Computed values

* P-on-Si substitution at the tetragonal-MoSi2(110)/α-quartz-SiO2(0001) coincidence interface, O-terminated on the SiO2 side, lowest-energy site, one solute atom per 1.59 nm², 9:7 surface unit cell match, twist angle 19°, SiO2 strain 4.4% and 4%: r²SCAN (remark: an idealized interface, with no sites tried inside the SiO2; the partner has distorted) distance from the P solute to the nearest Mo atom 2.45 Å, distance from the P solute to the nearest Si atom 2.64 Å, distance from the P solute to the nearest O atom 3.22 Å, Q_Bader(P solute) -0.79 e, Voronoi cell volume of the P solute 18.3 Å3